1. amorphous SiO2 with 4.1 OH per nm², reaction O-H* + HfCp(NMe2)3 → O-Hf(C5H5)(NMe2)2* + HNMe2 (HfCp(NMe2)3 = (cyclopentadienyl)tris(dimethylamido)hafnium) at a full inhibitor layer of butyltrihydroxysilane (bound by Si(nBu)(OH)3 + H* → SiC4H11O2* + H2O; 2.8 per nm²), 1.45 nm² cell, gas at 10 Pa: transition-state theory on optB88-vdW//r2SCAN+rVV10 (remark: not checked against measurements; an unconfirmed saddle; one patch of a glass that a learned potential made; the separated products may be too high; the slab has a lower form; with estimated vibrations) log10 of the net rate per site in s⁻¹, ignoring competing reactions (150 °C) -6.4, log10 of the net rate per site in s⁻¹, ignoring competing reactions (250 °C) -6.0, log10 of the net rate per site in s⁻¹, ignoring competing reactions (350 °C) -5.9
2. amorphous Al₂O₃ film surface with an areal OH density of 7.2/nm², reaction O-H* + AlMe2(OiPr) → O-AlMe2* + iPrOH (AlMe2(OiPr) = isopropoxodimethylaluminium), 10 Pa gas pressure, 1.11 nm² cell: transition-state theory on HSE06-D3(BJ)//r2SCAN+rVV10 (remark: r2SCAN+rVV10 missed its lab check on sticking probabilities; an unconfirmed saddle; includes a surface proton's move; one patch of a glass that a learned potential made; the slab has a lower form; with estimated vibrations) log10 of the net rate per site in s⁻¹, ignoring competing reactions (150 °C) 4.4, log10 of the net rate per site in s⁻¹, ignoring competing reactions (250 °C) 4.3, log10 of the net rate per site in s⁻¹, ignoring competing reactions (350 °C) 4.3, log10 of the net rate per site in s⁻¹, ignoring competing reactions (450 °C) 4.3
3. clean (0001) facet of Ru, reaction AlMe3 → C3H8Al* + H* (by C-H scission; AlMe3 = trimethylaluminium), 10 Pa gas pressure, 1.01 nm² cell: transition-state theory on optB88-vdW//r2SCAN+rVV10 (remark: r2SCAN+rVV10 missed its lab check on sticking probabilities; a lower path may exist; other bonds change too; with estimated vibrations) log10 of the net rate per site in s⁻¹, ignoring competing reactions (150 °C) 4.5, log10 of the net rate per site in s⁻¹, ignoring competing reactions (250 °C) 4.4, log10 of the net rate per site in s⁻¹, ignoring competing reactions (350 °C) 4.4, log10 of the net rate per site in s⁻¹, ignoring competing reactions (450 °C) 4.4
4. a-Si₃N₄ with 4.3 NH₂/nm² and 4.3 NH/nm², reaction N-H* + WOCl4 → N-WOCl3* + HCl, 10 Pa gas pressure, 1.16 nm² cell: transition-state theory on rev-vdW-DF2//r2SCAN+rVV10 (remark: this method missed its lab check on sticking probabilities; includes a surface proton's move; its edge-sharing tetrahedra may be unusually reactive; one patch of a glass that a learned potential made; the saddle may be that of another motion; the slab has a lower form) log10 of the net rate per site in s⁻¹, ignoring competing reactions (150 °C) 0.6, log10 of the net rate per site in s⁻¹, ignoring competing reactions (250 °C) 3.4, log10 of the net rate per site in s⁻¹, ignoring competing reactions (350 °C) 4.0, log10 of the net rate per site in s⁻¹, ignoring competing reactions (450 °C) 3.8
5. amorphous HfO₂ film surface with an areal OH density of 6.7/nm², reaction Hf(NEtMe)4 → HfC12H32N4(H)* (in which the surface's O-H bond parts, with what it took from the surface in brackets; Hf(NEtMe)4 = tetrakis(ethylmethylamido)hafnium) at a full inhibitor layer of butanethiol (bound by BuSH + OH* → C4H9S* + H2O; 3.3 per nm²), 10 Pa gas pressure, 1.19 nm² cell: transition-state theory on HSE06-D3(BJ)//r2SCAN+rVV10 (remark: not checked against measurements; from a constrained structure, not a true saddle; one patch of a glass that a learned potential made; the product can fall back, so it assumes a further step that takes 1 s; the top may be a constrained point on the way into the layer; with estimated vibrations) log10 of the net rate per site in s⁻¹, ignoring competing reactions (150 °C) -4.5, log10 of the net rate per site in s⁻¹, ignoring competing reactions (250 °C) -6.9, log10 of the net rate per site in s⁻¹, ignoring competing reactions (350 °C) -9.1